{"formula": "CI3F", "sg": "Pnma", "case": "at 1.5 GPa", "xc": "DFT-LDA", "remark": "doubtful", "hole eff. mass (directional harmonic avg.) [m_0]": 1.070}
{"formula": "AlInPSb", "sg": "Pmc21", "xc": "r2SCAN meta-GGA", "hole eff. mass (directional harmonic avg.) [m_0]": 0.285, "modulus of rigidity (Hill average) [GPa]": 33.02, "E_Hill [GPa]": 84.06, "ν_VRH": 0.273, "empirically estimated Vickers hardness [GPa]": 4.986}
{"formula": "LiCa2AgCl6", "sg": "R3", "case": "at 0.5 GPa", "xc": "r2SCAN meta-GGA", "remark": "doubtful", "hole eff. mass (directional harmonic avg.) [m_0]": 4.010}
{"formula": "BaZrO3", "sg": "I4/mcm", "case": "+4.5% shear strain between [100] and [001]", "xc": "r2SCAN meta-GGA", "remark": "doubtful", "hole eff. mass (directional harmonic avg.) [m_0]": 1.649}